Calculations on L10 PdZn (space group P4/mmm) with r2SCAN yield an ε_2^inter(3 eV) of 8.1 and an ε_2^inter(5 eV) of 7.1.
Calculations on Ca2 Ga3 Pd1 Pt4 (space group P-4m2) with r2SCAN yield an ε_2^inter(0.5 eV) of 98, an ε_2^inter(0.75 eV) of 43, an ε_2^inter(1 eV) of 43, an ε_2^inter(1.25 eV) of 33, an ε_2^inter(1.5 eV) of 24 and an ε_2^inter(2 eV) of 16.
With r2SCAN, we obtain for Mg1 O6 Pt1 Sr2 (space group R-3) an ε_2^inter(0.5 eV) of 5.9, an ε_2^inter(0.75 eV) of 3.3, an ε_2^inter(1 eV) of 6.3, an ε_2^inter(1.25 eV) of 6.5, an ε_2^inter(1.5 eV) of 4.3 and an ε_2^inter(2 eV) of 1.5.
Calculations on La1 Mg1 Pd1 (space group Pnma) with r2SCAN yield an ε_2^inter(3 eV) of 8.7 and an ε_2^inter(5 eV) of 5.5.